Formula & System & Method & Remark & Impurity segregation energy at the preferred site with respect to an interstitial position in bulk Mo (negative = exothermic) [eV] \\
\hline
O-doped Σ7 (321)[1̄11] symmetric tilt grain boundary in bcc Mo & one solute per 0.93 nm² of boundary area & RPBE & the same calculation in r2SCAN missed its lab check & -2.23 \\